- tBuOH adsorbed on bare Rh(111), coverage 1.01 per nm², intact: vdW-DF2 shortest O(adsorbate)-Rh(surface) bond length 2.38 Å